DFT results

formula; space group; functional; result
AlHTe; P1; r2SCAN+rVV10; average electron effective mass 0.61 m0
Rb₅KCl₆; C2/m; r2SCAN+rVV10; calculated minimum direct band gap 5.56 eV
LaMg₁₄Al; Amm2; r²SCAN; heat of formation 0.00 eV per atom
Cu₆InAl₆; Immm; r²SCAN; "bare conduction-electron plasma energy E_p 6.70 eV; minimum unscreened ħω_p over polarizations 6.58 eV; lowest-energy plasmon 15.00 eV; plasmonic quality factor −ε_1/ε_2 at 633 nm 0.58; absorptance averaged over the solar spectrum in the opaque limit 22 %; fraction of daylight transmitted by a 10-nm-thick film 14 %"
MoMnNi₆; P4/mmm; r²SCAN; "Bader partial charge averaged over Mo sites 0.78 e; Bader partial charge averaged over Mn sites 0.71 e; Bader partial charge averaged over Ni sites -0.25 e"
Zr2PdPt9; P4/mmm; r²SCAN; D(E_F) 0.80 per eV per atom
LaCrZr₂N₄; Cmcm; r²SCAN; "number of electrons in occupied 4d states per Zr atom 2.3; E_F-referenced center of mass of the occupied Zr 4d partial DOS -3.92 eV; number of electrons in occupied 2p states per N atom 4.1; E_F-referenced center of mass of the occupied N 2p partial DOS -4.64 eV"
CsKCo₂Br₈; P1̄; r2SCAN+U+rVV10 shifted to the HSE06 gap; "n_∞ 1.96; clamped-ion dielectric permittivity ε(∞) 3.84; refractive index at a wavelength of 589 nm 2.39; birefringence in the long-wavelength limit 0.029; birefringence at 589 nm 0.165; photon energy at which the direct absorption coefficient reaches 1 μm⁻¹ 2.18 eV"
Ba2TaOS3; Immm; r²SCAN; "number of electrons in occupied 3p states per S atom 5.0; E_F-referenced center of mass of the occupied S 3p partial DOS -3.73 eV"
SrCr₁₀O₁₅; Cmce; r2SCAN+U; "number of electrons in occupied 3d states per Cr atom 4.2; VBM-referenced center of mass of the occupied Cr 3d partial DOS -4.39 eV; number of electrons in occupied 2p states per O atom 5.0; VBM-referenced center of mass of the occupied O 2p partial DOS -6.19 eV"
Mg₂Co₃MnS₈; R3̄m; r²SCAN; "Drude plasma energy ħΩ_p 1.47 eV; r.m.s. Fermi speed 2.55 ×10⁵ m/s; resistivity–mean free path product (ρλ) 64.5 ×10⁻¹⁶ Ω m²; lowest free-carrier plasma energy 1.28 eV; maximum Drude plasma frequency 1.78 eV; electrical resistivity times electron mean free path (ρ·λ) for transport along the best axis 46.9 ×10⁻¹⁶ Ω m²"
Sc₄Ni₂PdIn; R3̄m; r²SCAN; "absorption cross section per particle volume (C_abs/V) for a small sphere immersed in water, 400 to 700 nm 19 μm²/μm³; absorption cross section per particle volume (C_abs/V) for a small sphere immersed in water, 700 to 1350 nm 11 μm²/μm³"